Simulation summary

## YAlCO (P63mc)
TPSSh results
volume: 13.4 Å³ per atom

## Cs2MgPbTe4 (I-42m)
r2SCAN results
lowest optical phonon at the zone centre (negative if imaginary): 39.88 cm⁻¹

## Na2PbSe2 (P-3m1)
r²SCANh results
calculated smallest direct gap: 2.446 eV

## ZnS (R3m), +3% biaxial strain in the (0001) plane
HSE06 results
strain normal to the (0001) plane: -1.750 %

## YAlF6 (Fm-3m)
PET-MAD-S 1.6+D3(BJ) (machine-learned potential) results
bulk modulus: 97 GPa

## NbVB8 (C2/m)
r2SCAN results
lowest optical phonon at the zone centre (negative if imaginary): 229.0 cm⁻¹

## HfFe5 (F-43m), at 7.5 GPa
LDA results
density of states within about 0.2 eV of the Fermi level: 1.345 states/eV per atom
spin polarisation near the Fermi level: -32.35 %
largest spin moment on one atom: 2.498 μB

## CaScNi2As2 (P-3m1)
r2SCAN results
resistivity times mean free path, ρλ (along c): 70.70 10⁻¹⁶ Ω m²

## CsRb3AuICl2 (Pm)
HSE06 results
remark: doubtful
mean electron mass: 0.71 electron masses

## Ga4B2As3Sb3 (P3m1), +1.5% biaxial strain in the (0001) plane
N12 results
lowest optical phonon at the zone centre (negative if imaginary): 36.18 cm⁻¹

## Cs2TiBr6 (Fm-3m)
LDA results
remark: doubtful: it includes the strain energy of another functional's geometry
energy of formation: -1.83 eV per atom
experiment: formation enthalpy -1553 kJ/mol

## Li2Hg2TeSe (C2/m)
PBEsol results
bulk modulus: 20 GPa